Calculated properties

When Y4AgS2 in I4/mmm is calculated with r2SCAN, the volume per atom is 24.4 Å3/atom. We ran HSE06 on GeSb4Se7 in P-3m1 and found that its calculated electronic band gap is 0.44 eV. When Mg2RhAg in P4/mmm is calculated with r2SCAN+rVV10, the K0 is 95 GPa. We ran r2SCAN on the (0001) surface of KMg2Cd2As3 in R-3m and found that its r2SCAN E_ads(NH3, molecular) is -0.62 eV. When a (001)-oriented surface of DyFe2Al2B in P4/mmm is calculated with RPBE, the E_ads(O) from RPBE is -2.79 eV. We ran r2SCAN on Mn2Pd4AlSn in P4/mmm and found that its K0 is 146 GPa. When Sc2In in P63/mmc is calculated with r2SCAN, the elastic shear modulus is 43 GPa and the modulus of elasticity is 107 GPa. When TiTe3 (titanium tritelluride) in P21/m is calculated with rev-vdW-DF2, the D_calc is 6.65 g cm⁻³, the energy above the convex hull of competing phases is 26 meV/atom and the N(EF) is 0.39 per eV per atom. When a (210)-oriented surface of Mo3Re2C in P4132 is calculated with r2SCAN, the vacuum work function is 4.20 eV. When the V_N^× defect in ScHfN2 in R-3m is calculated with r2SCAN with the RPA's correction, the energy to create a vacancy of the most electronegative constituent (RPA-corrected) is 4.33 eV. We ran r2SCAN on CdAlBiTe in Pmn21 (elements: metals) and found that its lowest energy change on exchanging the positions of two dissimilar atoms is 0.52 eV. When a (001)-oriented surface of layered perovskite SRO214 in I4/mmm (slab: large) is calculated with RPBE, the adsorption energy of H2O calculated with the RPBE functional is -0.58 eV. We ran r2SCAN on V5Sb4 in I4/m and found that its K0 is 65 GPa. When BiScTe3 in R3m is calculated with vdW-DF-cx, the D_calc is 6.76 g cm⁻³ and the energy above the convex hull of competing phases is 23 meV/atom. We ran r2SCAN+U on Fe2BP3O12 in P63/m and found that its largest atomic magnetic moment is 4.02 μ_B, its saturation magnetisation μ_0M_s is 0.00 T and its energy advantage of parallel spin alignment over the best alternative arrangement is -10 meV per magnetic atom. When a (001)-oriented surface of Sc4CSb2 in I4/mmm is calculated with r2SCAN+rVV10, the vacuum work function is 3.05 eV. When Hf20Ag3ZnSn12 in P-31m is calculated with r2SCAN, the volume per atom is 20.9 Å3/atom. We ran r2SCAN, averaged at 300 K, over all directions on argyrodite-type Ag7AsS6 and found that its direction-averaged hole mass is 4.31 m_0. We ran r2SCAN on the (11-23) surface of Sr14Sn3As12 in R3 and found that its surface energy is 0.70 J m-2. We ran HSE06 on wadeite-type Rb2SnSi3O9 and found that its ΔHf is -2.54 eV per atom. When interstitial Fe in Ca6Ge2O in P21/c is calculated with r2SCAN, against HSE06's band edges, the donor CTL below the CB minimum is 0.35 eV and the deepest defect transition level, from the nearer of the VBM and CBM is 0.35 eV. In experiments on InF3 (R-3c), the band gap is 8.2 eV. When InF3 in R-3c is calculated with evGW0 from r2SCAN, the smallest direct gap from eigenvalue self-consistent GW0 is 9.11 eV. When a (132)-oriented surface of Sc3IrO in Cmcm is calculated with r2SCAN, the vacuum work function is 3.21 eV. We ran HSE06 on Zn8Sc15GaO32 in R-3m (non-spin-polarized) and found that its D_calc is 4.47 g cm⁻³.